First-principles data

DFT-HSE06 gives Al on La's site in hexagonal La2O3 (space group P-3m1) (charge +1, spin 1/2, about Cs symmetry, nucleus: Al with 4 O at 1.80 to 1.81 Å, part of the defect, 3.39 Å from the atom with the most spin) a ²⁷Al C$_Q$ of 8.07 MHz, a quadrupole asymmetry parameter of 0.14 and an integrated spin magnetization in the atom's Voronoi volume of -0.003 electrons.
ωB97X-D3(BJ) predicts that gaseous WO2I (name: iododioxotungsten) has a net Hirshfeld charge on the W atom of 0.69 e, a partial charge per O atom (Hirshfeld) of -0.32 e, a net Hirshfeld charge on the I atom of -0.05 e, a net Hirshfeld spin population at the W site of 0.97, a Hirshfeld N$_α$ − N$_β$ for each O atom of 0.01 and a net Hirshfeld spin population at the I site of 0.01.
r2SCAN+rVV10 gives the band of the scissor of SiH2 bonded to Cl and Ge (one mode per cell) at the reacting site before the step SiH2Cl* → SiH* + HCl(g) (at two bonded surface atoms (Ge-SiH2Cl and Ge-H)) on otherwise H-covered Si(110) (1.3 nm² cell) a harmonic frequency ω of 927 cm-1 and a harmonic band position after H → D exchange of 670 cm-1.
HSE06-D3(BJ)//r2SCAN+rVV10 gives the reaction [C5H13O2Si]* + Ru(tmm)(CO)3 → [C5H13O2Si]Ru(tmm)(CO)2* + CO (Ru(tmm)(CO)3 = tricarbonyl(trimethylenemethane)ruthenium) at a full inhibitor layer of trimethoxy(propyl)silane (bound by Si(nPr)(OMe)3 + H* → SiC5H13O2* + CH4O; 2.8 per nm²), less one molecule per cell, on amorphous SiO$_2$ surface bearing 4.1 OH groups per nm² (cell footprint 1.45 nm²) (remark: not checked against measurements; an unconfirmed saddle; one patch of a glass that a learned potential made; the slab has a lower form) an apparent activation energy relative to the separated reactants of 1.37 eV and an activation barrier from the adsorbed state of 2.21 eV.
DFT-r2SCAN gives interstitial O in amorphous In-Ga-O with an In/Ga atomic ratio of 1/5 (charge -2, as an oxide ion, with O bonded to Ga at 1.95 Å, Ga at 1.98 Å, Ga at 1.98 Å, In at 2.20 Å) (remark: a learned potential made the glass) a highest harmonic LVM wavenumber of the defect in a rigid host of 555 cm-1 and a q$_{Bader}$ of that O of -1.31 e.
harmonic transition-state theory on rev-vdW-DF2 predicts that CH$_3$CHCHC* → CH$_2$CHCHC* + H* on the Si-terminated tetragonal WSi$_2$(112) surface (remark: this method missed its lab check on barriers) has a lg(k$_{fwd}$/s⁻¹) at 200 °C of 1.6, a lg(k$_{fwd}$/s⁻¹) at 300 °C of 3.6 and a lg(k$_{fwd}$/s⁻¹) at 400 °C of 5.0.
DFT-HSE06 predicts that Bi_S defect in a free-standing 2H-MoS$_2$ monolayer (remark: such sites, shapes and spins missed their lab check) has a total spin magnetisation (q = +1) of 2 Bohr magnetons, a nearest-neighbor Bi–Mo distance in charge state +1 of 2.92 angstrom, a Bi Bader charge, charge state +1 of 0.55 e, a total spin magnetisation (q = 0) of 1 Bohr magnetons, a nearest-neighbor Bi–Mo distance in charge state 0 of 2.84 angstrom and a Bi Bader charge, charge state 0 of 0.40 e.
scalar-relativistic Hartree-Fock gives an isolated Kr⁰–Re⁰ atom pair (head-on impact, CM-frame energies, lowest electronic state obtained) (remark: not checked against measurements) an internuclear separation at closest approach for E = 300 eV of 0.940 angstrom, an internuclear separation at closest approach for E = 1000 eV of 0.690 angstrom and an internuclear separation at closest approach for E = 3000 eV of 0.509 angstrom.
DFT-r2SCAN predicts that a tin atom occupying a gallium lattice site (Sn$_\text{Ga}$) in gallium arsenide (charge +1, atom: As with 3 Ga at 2.47 Å and 1 Sn at 2.60 Å, 2.6 Å from the defect) has an As Bader charge q (ground state) of -0.66 e and a change in As Bader charge relative to the perfect crystal of 0.01 e.
scalar-relativistic MP2 gives an isolated Ni⁰–Sb⁰ atom pair (most stable electronic state found, E = 0 for the dissociated atoms) (remark: not checked against measurements) a two-body interaction energy at 0.7 Å separation of 661.4 eV, a two-body interaction energy at 0.8 Å separation of 405.2 eV, a two-body interaction energy at 0.9 Å separation of 254.9 eV, a two-body interaction energy at 1 Å separation of 158.5 eV, a two-body interaction energy at 1.1 Å separation of 97.62 eV and a two-body interaction energy at 1.2 Å separation of 59.69 eV.
DFT-HSE06 gives O vacancy with added N near the amorphous SiO$_2$/amorphous InGaZnO$_4$ interface (model 2) (in the amorphous InGaZnO$_4$, 0.5 Å away from interface 1) (remark: one site in one model; a metastable level; the glass itself may hold the carrier; includes a wider rearrangement of the stack; this method missed its lab check) a trap energy E$_T$ − E$_V$ for the +1/0 transition, with respect to the a-InGaZnO$_4$ valence band of 0.59 eV.
PBE0-D3(BJ)//ωB97X-D3(BJ) predicts that the gas-phase reaction Si(CH3)3(NHSi(CH3)3) + Si(NH2)4 → Si(CH3)3(NHSi(NH2)3) + Si(CH3)3(NH2) (second reactant: a molecular model of an amino group; surface modeled: silicon nitride) (remark: not checked against measurements) has a reaction enthalpy ΔH$_r$ (298 K) of 1.3 kJ/mol.